[PET-MAD-S 1.6 (machine-learned potential)] orthorhombic ZrTiGe2O8 (space group C222, orthorhombic): average volume per atom = 11.7 Å³ per atom